tetragonal Zr₃Sb₄ in I4/mmm, Sc substituting for Zr (14-fold site), 1 in 15 by mBEEF => electronic DOS in a window of about ±0.4 eV centered on the Fermi energy 0.491 states/eV per atom